compound	symmetry	case	theory	remark	formation enthalpy [eV]
YPd6Cu6	C2/m	neutral Cu vacancy defect (Vac(Cu)) (site 1 of 2), 26-atom cell, chemical potentials of the pure elements	DFT-r2SCAN	-	1.24
Co2Al5	P6_3/mmc	neutral antisite Co on the Al sublattice (Co(Al)) (next to 8 Al and 4 Co), in the cobalt-rich limit, using a cell of 28 atoms	MACE-MPA-0 (machine-learned potential)	-	-0.18
Mg3MnN3	P3	neutral Mn vacancy defect (Vac(Mn)), 42-atom cell, chemical potentials of the pure elements	DFT-PBEsol	doubtful	3.30
La5In3	C2/c	neutral antisite La on the In sublattice (La(In)) (next to 2 In and 8 La), in the lanthanum-rich limit, using a cell of 32 atoms	optPBE-vdW	doubtful: it includes the strain energy of another functional's geometry	0.01
NiSiO3	C2/c	neutral O vacancy (site 3 of 3), 40-atom cell, from the pure elements	DFT-PBEsol	-	5.21
YHBr2	R3m	neutral interstitial H (H(i)), 28-atom cell, chemical potentials of the pure elements	DFT (LDA)	doubtful: it includes the strain energy of another functional's geometry	2.35
Y3RhZn2	P4/mmm	neutral Y vacancy defect (Vac(Y)) (14-fold site), 24-atom cell, chemical potentials of the pure elements	DFT-r2SCAN	-	2.33
Sc2IrCu	P4/mmm	neutral Cu vacancy defect (Vac(Cu)), 32-atom cell, chemical potentials of the pure elements	PET-OMat-S (machine-learned potential)	-	0.73
HfPd2In	P4/mmm	neutral antisite In on the Pd sublattice (In(Pd)), 32-atom cell, chemical potentials of the pure elements	PET-OMAD-S (machine-learned potential)	-	1.58
BaIr2BP	I4mm	neutral B-on-P antisite, 25-atom cell, from the pure elements	DFT-HSE06	doubtful: it includes the strain energy of another functional's geometry	1.04
Hf3ZrO8	Pmm2	neutral interstitial Zr (Zr(i)), 24-atom cell, chemical potentials of the pure elements	SevenNet-0+D3(BJ) (machine-learned potential)	-	5.10
Hf2Zr2O	P4/mmm	neutral Hf vacancy defect (Vac(Hf)) (12-fold site), 40-atom cell, chemical potentials of the pure elements	PET-OMat-S (machine-learned potential)	-	2.43